First-principles data

- PMe3 adsorbed on bare Cu(111), coverage 1.14 per nm², intact: r2SCAN+rVV10 (remark: this method missed its lab check) adsorption energy (negative if bound) -1.76 eV